Computed values

At the PBEsol level, Al1 In3 Y6 Zn2 (I4mm, #107) shows a D(E) averaged from about 0.4 eV below to about 0.4 eV above E_F of 0.608 states/eV per atom, a Hill shear modulus of 37.03 GPa, an aggregate Young's modulus Y (VRH) of 93.82 GPa, a highest zone-center phonon frequency of the computed cell of 231.7 1/cm, a mixing energy relative to Y3ZnAl2 and Y3ZnIn2 in the P4/mmm structure of 5.403 meV atom⁻¹ and a VRH Poisson's ratio of 0.267. At the HISS level, C3 Ta1 Ti1 V1 (C2, #5) shows a D(E) averaged from about 0.4 eV below to about 0.4 eV above E_F of 0.274 states/eV per atom. At the SOGGA level, Al3InSe4 (Pm-3m) shows a D(E) averaged from about 0.4 eV below to about 0.4 eV above E_F of 0.435 states/eV per atom, a highest zone-center phonon frequency of the computed cell of 191.3 1/cm and a mixing energy relative to InSe and AlSe in the Fm-3m structure of 41.67 meV atom⁻¹. According to r2SCAN+rVV10, RhCd2 (P4/mmm) has a D(E) averaged from about 0.4 eV below to about 0.4 eV above E_F of 0.333 states/eV per atom. According to GAM, Al1 Co2 Si3 (Pn-3m, #224) has a D(E) averaged from about 0.4 eV below to about 0.4 eV above E_F of 0.507 states/eV per atom, a Hill shear modulus of 70.29 GPa, an aggregate Young's modulus Y (VRH) of 187.9 GPa, a highest zone-center phonon frequency of the computed cell of 447.1 1/cm, a mixing energy relative to CoSi2 and CoAl2 in the Fm-3m structure of 17.99 meV atom⁻¹ and a VRH Poisson's ratio of 0.336. According to HSE06, MoW2H3 (Cmcm) has a D(E) averaged from about 0.4 eV below to about 0.4 eV above E_F of 0.305 states/eV per atom, a Hill shear modulus of 169.7 GPa, an aggregate Young's modulus Y (VRH) of 431.6 GPa, a highest zone-center phonon frequency of the computed cell of 1085 1/cm, a mixing energy relative to WH and MoH in the P63/mmc structure of -1.929 meV atom⁻¹ and a VRH Poisson's ratio of 0.272. At the PBEsol level, As1 Nb8 P7 (Cmm2, #35) (at p = 3 GPa) shows a D(E) averaged from about 0.4 eV below to about 0.4 eV above E_F of 0.247 states/eV per atom. According to r2SCAN+D3(BJ), Pt1 S1 Se1 (P3m1, #156) (at p = 2 GPa) has a D(E) averaged from about 0.4 eV below to about 0.4 eV above E_F of 0.211 states/eV per atom. According to r2SCAN+SOC, N6 Ti4 V1 Zr1 (R3, #146) has a D(E) averaged from about 0.4 eV below to about 0.4 eV above E_F of 0.432 states/eV per atom. According to HSEsol+SOC, Ni1 Pd1 Pt2 Si2 (P-4m2, #115) has a D(E) averaged from about 0.4 eV below to about 0.4 eV above E_F of 0.092 states/eV per atom and a mixing energy relative to PtNiSi and PtPdSi in the P4/nmm structure of 17.92 meV atom⁻¹. According to PBEsol, B4 V1 Zr1 (P6/mmm, #191) (periodic 1/1 multilayer) has a D(E) averaged from about 0.4 eV below to about 0.4 eV above E_F of 0.320 states/eV per atom, a directionally averaged bare plasma frequency of 5.783 eV, an in-plane Drude plasma frequency of 6.068 eV, a free-carrier plasma energy in the c direction of 5.166 eV, a directionally averaged resistivity–mean free path product of 9.009 10⁻¹⁶ Ω m² and a basal-plane ρλ of 8.231 10⁻¹⁶ Ω m². According to r2SCAN+SOC, C2 N4 V1 Zr5 (P-6m2, #187) has a D(E) averaged from about 0.4 eV below to about 0.4 eV above E_F of 0.282 states/eV per atom.